Computed values

[RPBE on rescaled rev-vdW-DF2 geometries] Cl in place of one Si atom 4.6 Å below the Si/Ti-terminated C54-TiSi2(131) surface, axes a < b < c (remark: the same calculation in rev-vdW-DF2 missed its lab check on pure metals): substitution energy (Cl taken from gaseous HCl minus ½ H2, Si returned to solid Si) = 2.29 eV
[rev-vdW-DF2] B in place of one N atom in the top plane of the TiN(100) surface (remark: this method missed its lab check on pure metals): substitution energy (B taken from gaseous BH3 minus 3/2 H2, N returned to gaseous NH3 minus 3/2 H2) = 0.79 eV, segregation energy (from the like site 4.3 Å deep, negative if this site is favored) = 0.02 eV
[BEEF-vdW on rescaled rev-vdW-DF2 geometries] one S atom replacing one Si atom 4.4 Å under the Si-terminated (112) face of MoSi2 in its tetragonal form (remark: the same calculation in rev-vdW-DF2 missed its lab check on pure metals): substitution energy (S taken from gaseous H2S minus H2, Si returned to solid Si) = 1.11 eV
[BEEF-vdW on rescaled rev-vdW-DF2 geometries] substitutional Zn on the Rh site 3.3 Å below the Si-terminated (011) surface of MnP-type RhSi, crystal axes b, a, c in order of increasing length (remark: the same calculation in rev-vdW-DF2 missed its lab check on pure metals): substitution energy (Zn taken from solid Zn, Rh returned to solid Rh) = 1.92 eV
[RPBE on rescaled rev-vdW-DF2 geometries] one ruthenium atom incorporated on the niobium sublattice of NbSi2 at 0.7 Å below the silicon-terminated (10-12) face (remark: the same calculation in rev-vdW-DF2 missed its lab check on pure metals): substitution energy (Ru taken from solid Ru, Nb returned to solid Nb) = -0.20 eV, segregation energy (from the like site 4.1 Å deep, negative if this site is favored) = -0.87 eV
[RPBE on rescaled rev-vdW-DF2 geometries] one tungsten atom incorporated on the zirconium sublattice of ZrSi2 at 4.3 Å below the silicon-terminated (021) face, axes c < a < b (remark: the same calculation in rev-vdW-DF2 missed its lab check on pure metals): substitution energy (W taken from solid W, Zr returned to solid Zr) = 2.24 eV, segregation energy (from the like site 4.6 Å deep, negative if this site is favored) = -0.04 eV
[rev-vdW-DF2] B_Si in NiSi(111) (Ni/Si-terminated, site depth 2.5 Å), crystal axes b, a, c in order of increasing length (remark: this method missed its lab check on pure metals): substitution energy (B taken from gaseous BH3 minus 3/2 H2, Si returned to solid Si) = 0.21 eV, segregation energy (from the like site 4.9 Å deep, negative if this site is favored) = -0.05 eV
[rev-vdW-DF2] Ni substituting for one Al atom at a depth of 2.7 Å in Al-terminated γ-TiAl(110), Miller indices refer to the four-atom cell (remark: this method missed its lab check on pure metals): substitution energy (Ni taken from ferromagnetic solid Ni, Al returned to solid Al) = 0.28 eV, segregation energy (from the like site 5.5 Å deep, negative if this site is favored) = -0.07 eV
[r²SCAN+rVV10 on rescaled rev-vdW-DF2 geometries] Ag in place of one W atom 4.4 Å below the W(110) surface (remark: the same calculation in rev-vdW-DF2 missed its lab check on pure metals): substitution energy (Ag taken from solid Ag, W returned to solid W) = 2.63 eV
[r²SCAN+rVV10 on rescaled rev-vdW-DF2 geometries] single As_Si defect 4.6 Å beneath the Si-terminated NiSi2(111) surface (remark: the same calculation in rev-vdW-DF2 missed its lab check on pure metals): substitution energy (As taken from gaseous AsH3 minus 3/2 H2, Si returned to solid Si) = 0.44 eV
[PBEsol on r²SCAN geometries] Mo-for-Ti substitution in amorphous TiN, site-averaged (remark: not checked against measurements; a learned potential made the glass): substitution energy (against bulk Mo and bulk Ti) = 2.28 eV
[rev-vdW-DF2] one aluminum atom incorporated on the molybdenum sublattice of Mo3Si at 4.1 Å below the silicon-terminated (110) face (remark: this method missed its lab check on pure metals): substitution energy (Al taken from solid Al, Mo returned to solid Mo) = 0.74 eV
[BEEF-vdW on rescaled rev-vdW-DF2 geometries] δ-Ni2Si(100) slab in which one Ni atom 0.7 Å below the Ni-terminated surface is replaced by Sb, Sb relaxes to an off-site position, axes chosen so that b < a < c (remark: the same calculation in rev-vdW-DF2 missed its lab check on pure metals; the clean slab may be magnetic): substitution energy (Sb taken from gaseous SbH3 minus 3/2 H2, Ni returned to ferromagnetic solid Ni) = -1.34 eV
[BEEF-vdW on rescaled rev-vdW-DF2 geometries] substitutional S at a site 2.1 Å below the Ru(0001) surface (remark: the same calculation in rev-vdW-DF2 missed its lab check on pure metals): substitution energy (S taken from gaseous H2S minus H2, Ru returned to solid Ru) = 1.91 eV, segregation energy (from the like site 4.2 Å deep, negative if this site is favored) = -0.05 eV
[RPBE on rescaled rev-vdW-DF2 geometries] Al/Ir-terminated IrAl(110) with one Al atom 4.4 Å below the surface replaced by I (remark: the same calculation in rev-vdW-DF2 missed its lab check on pure metals): substitution energy (I taken from gaseous HI minus ½ H2, Al returned to solid Al) = 7.68 eV
[BEEF-vdW on rescaled rev-vdW-DF2 geometries] substitutional Ga at a site 5.2 Å below the Mo(111) surface (remark: the same calculation in rev-vdW-DF2 missed its lab check on pure metals): substitution energy (Ga taken from gaseous GaH3 minus 3/2 H2, Mo returned to solid Mo) = -1.01 eV